Q: What does GGA-PBE give for Ba3NiTa2O9 in P-3m1?
A: The computed lowest direct bandgap is 1.67 eV.

Task: estimate the HSEsol result for BiVO2(SeO3)2 in P21/c.
Answer: computed band gap 3.56 eV